Computed values

crystal	case	theory	remark	⁶⁷Zn quadrupole coupling constant (C_Q) [MHz]
amorphous phase of InGaZnO4 (270 K/ps quench)	Zn atom (bonded to 4 O at 1.94 to 2.08 Å), defect-free quenched configuration #1	LAK on r²SCAN geometries	such values missed their lab check; a learned potential made the glass	18.1